[PET-OMat-S (machine-learned potential)] CrZn₂S₄ (space group Ama2) (remark: doubtful: it includes the strain energy of another functional's geometry): enthalpy of formation = -0.4 eV/atom
[RPA@r2SCAN] V5OsSi2 (space group P-4m2): enthalpy of formation = -0.5 eV/atom
[TM] TiMo₂Te₆ (space group C2/m) (remark: doubtful: it includes the strain energy of another functional's geometry): enthalpy of formation = -0.4 eV/atom
[DFT-HSE06] CdIn₄S₃ (space group P2/c) (remark: doubtful: it includes the strain energy of another functional's geometry): enthalpy of formation = -0.3 eV/atom
[MACE-MPA-0 (machine-learned potential)] In₃NiCo₂ (space group I4/mmm), I4/mmm atomic arrangement with 67% mixed pairs: enthalpy of formation = 0.1 eV/atom
[mBEEF] Al3B4P5As2 (space group Imm2): enthalpy of formation = -0.3 eV/atom
[DFT-PBEsol] Mn₂Cr₄CAs (space group P3̄m1): enthalpy of formation = 0.1 eV/atom
[RPA@r2SCAN] Y2CN2O2 (space group P-3m1) (remark: doubtful: it includes the strain energy of another functional's geometry): enthalpy of formation = -2.4 eV/atom
[MS2] Ga₆Zr (space group Fm3̄m) (remark: doubtful: it includes the strain energy of another functional's geometry): enthalpy of formation = -0.3 eV/atom
[DFT (LDA)] CO₂ phase I: enthalpy of formation = -1.4 eV/atom
[RPA@r2SCAN] InB₇P₆As₂ (space group P3m1): enthalpy of formation = -0.3 eV/atom
[PET-MAD-S 1.6 (machine-learned potential)] Ga₄As₃Sb (space group R3m): enthalpy of formation = -0.4 eV/atom
[PBEsol+D3(BJ)] Li₂GeO₃ (space group Cmc2₁) (remark: doubtful: it includes the strain energy of another functional's geometry): enthalpy of formation = -2.0 eV/atom
[WC] Zr₂Ta₃CN₄ (space group P3m1): enthalpy of formation = -1.4 eV/atom
[RPA@r2SCAN] AlInScMg (space group Pmmm): enthalpy of formation = -0.4 eV/atom
[SevenNet-l3i5 (machine-learned potential)] Ta6InSn (space group Pm-3): enthalpy of formation = 0.0 eV/atom